| formula | symmetry | functional | formation energy [eV/atom] |
|---|---|---|---|
| CuZnAuO4 | Imma | r2SCAN+U | -0.70 |
| La3Ir2 | R-3c, No. 167 | DFT-r2SCAN | -0.73 |